DFT results

According to r2SCAN, Pb3Pt2 (space group P63/mmc) has a bulk elastic modulus of 91 GPa. According to r2SCAN+rVV10, boron trichloride (BCl3) (space group P63/m) has a bulk elastic modulus of 8 GPa. According to r2SCAN, Y2Au5In (space group R-3m) has a bulk elastic modulus of 106 GPa. According to r2SCAN, yttrium hydride oxide (YHO) (space group Pnma) has a bulk elastic modulus of 124 GPa.